Simulation summary

| formula | space group | functional | mean electronic dielectric constant ε_∞ | isotropically averaged refractive index n(λ → ∞) |
|---|---|---|---|---|
| Ba2BrCl3H2 | Pm | GGA-PBEsol | 3.247 | 1.802 |
| Rb3RhCl5F | Cm | GGA-PBEsol | 2.574 | 1.604 |